When Fe4Co8Ga3Si in Pm-3m, cubic is calculated with r²SCAN, the density is 8.583 g/cm³, the mean distance to the nearest neighbour is 2.426 Å, the lattice constant a is 5.650 Å and the mean distance from the Ga site to its 8 nearest neighbours is 2.460 Å.